* AgPdCa4 [P4/mcc]: r2SCAN VLT (10 nm film) 59 %, width of the hyperbolic region 0.00 eV, ⟨ε2^inter⟩ (800–2500 nm) 28
* Ni3Y2P [Fmmm]: r2SCAN resistivity–mean free path product along the worst axis 33.1 ×10⁻¹⁶ Ω m²
* AgW6Te6 [C2/m]: r2SCAN+rVV10 mean Ag Bader volume 20.1 Å^3, mean W Bader volume 15.8 Å^3, mean Te Bader volume 35.9 Å^3
* Sn2Sc2Sr2O [I4/mmm]: r2SCAN interband imaginary permittivity ε″ at 3 eV 10, interband imaginary permittivity ε″ at 5 eV 5.2
* LuLi3As2 [P-3m1]: r2SCAN energy above hull (E_hull) 4 meV/atom, cohesive energy per atom 3.58 eV atom⁻¹, ρ 5.70 g/cm3
* Cu2CaSrSi2 [P-3m1]: r2SCAN CIE 1976 lightness 85, colour parameter a* -4, b* value 4, C*ab 6
* VRuPd [Cmc21]: r2SCAN mean V Bader volume 9.4 Å^3, mean Ru Bader volume 16.8 Å^3, mean Pd Bader volume 15.5 Å^3
* C10H12N2O7 [P1]: r2SCAN+rVV10 first-neighbor distance r(H–O) 0.98 Å, first-neighbor distance r(H–N) 1.03 Å, first-neighbor distance r(C–H) 1.08 Å, first-neighbor distance r(C–O) 1.22 Å, first-neighbor distance r(C–N) 1.33 Å, shortest C–C bond length 1.39 Å